Calculated properties

r2SCAN meta-GGA predicts that a (0001) surface slab of Li₂NiO₂ (film thickness ~10 Å) has a net magnetic moment μ of 0.40 μ_B/atom. r2SCAN meta-GGA gives an orthorhombic CaYCu₂Ga₄(110) slab [Amm2] (5.3 Å slab) an electron work function of 3.92 eV. r2SCAN meta-GGA gives tetragonal TaRu₃Al₂ [P4/mmm] an electronic DOS in a window of about ±0.4 eV centered on the Fermi energy of 0.375 states/eV per atom. HSE06 hybrid DFT predicts that an orthorhombic ScNbPt₂Sn₂(100) slab [Pmn2₁] (6.6 Å slab) (remark: doubtful: it includes the strain energy of another functional's geometry) has a surface energy per unit area of 1.88 J/m^2. r2SCAN meta-GGA gives a rhombohedral Hf₆InN(112̄0) slab [R3̄] (12.6 Å slab) an electron work function of 3.66 eV. r2SCAN+D3(BJ) gives tetragonal KRbLi₂Te₂ [P4mm] an average volume per atom of 30.4 Å³/atom. PET-OMAD-S (machine-learned potential) gives the (0001) surface of Mg2ScPd2 [P-3m1] (11.0 Å film) a surface energy per unit area of 0.79 J/m^2. rev-vdW-DF2 gives a 2D sheet of rhombohedral SrGe₂P₂ [R3̄m] (2-layer) an electron affinity of 3.90 eV.